orthorhombic La$_2$CoN$_3$ (#71) | r2SCAN meta-GGA | magnitude of e²qQ/h at the Co site: 50.1 MHz | highest nuclear quadrupole resonance frequency of cobalt: 10.6 MHz
monoclinic C$_{16}$H$_6$Cl$_2$N$_4$ (#14) | r2SCAN+rVV10 | chlorine 3p occupation number per atom: 5.0 | VBM-referenced center of mass of the occupied Cl 3p partial DOS: -3.16 eV
orthorhombic Sc$_3$CoAg (#69) | r2SCAN meta-GGA | plasma frequency: 2.33 eV | v$_F$,rms: 2.63 ×10⁵ m/s | electrical resistivity times electron MFP: 25.3 ×10⁻¹⁶ Ω m² | lowest plasma frequency ω$_p$: 1.97 eV | ω$_p$,max: 2.61 eV | resistivity × MFP along the best axis: 22.4 ×10⁻¹⁶ Ω m²
tetragonal ScPd$_7$Ga$_2$ (#139) | r2SCAN meta-GGA | minimum Pd–Ga interatomic distance: 2.50 Å | shortest Pd–Pd distance: 2.81 Å | minimum Sc–Pd interatomic distance: 2.81 Å
orthorhombic Y$_2$Cu (#62) | r2SCAN meta-GGA | plasma frequency: 2.26 eV | v$_F$,rms: 2.46 ×10⁵ m/s | electrical resistivity times electron MFP: 25.9 ×10⁻¹⁶ Ω m² | lowest plasma frequency ω$_p$: 1.87 eV | ω$_p$,max: 2.78 eV | resistivity × MFP along the best axis: 17.2 ×10⁻¹⁶ Ω m²
KMnP (P4/nmm) | r2SCAN+rVV10 | net magnetic moment μ: 0.00 μB/atom
tetragonal ordered Sn$_{0.5}$Ge$_{0.5}$O$_2$ (#109) | r2SCAN meta-GGA | V$_{zz}$ at the Sn nucleus: 8.27 ×10²¹ V/m² | electric field gradient asymmetry η at the tin nucleus: 0.42 | V$_{zz}$ at the Ge nucleus: 6.80 ×10²¹ V/m² | electric field gradient asymmetry η at the germanium nucleus: 0.39 | magnitude of e²qQ/h at the Ge site: 32.2 MHz | highest nuclear quadrupole resonance frequency of germanium: 5.31 MHz
monoclinic Ba$_8$Rh$_2$Au (#12) | r2SCAN+rVV10 | density of states at the Fermi level with spin-orbit coupling: 0.61 per eV per atom